Calculations on an isolated pair of neutral Zr and Ba atoms (lowest electronic state found) with scalar-relativistic r²SCAN yield a highest occupied orbital energy (0.35 Å apart) of -4.82 eV, a highest occupied orbital energy (0.4 Å apart) of -4.41 eV, a highest occupied orbital energy (0.45 Å apart) of -3.63 eV, a highest occupied orbital energy (0.5 Å apart) of -3.97 eV, a highest occupied orbital energy (0.6 Å apart) of -3.23 eV and a highest occupied orbital energy (0.7 Å apart) of -3.20 eV.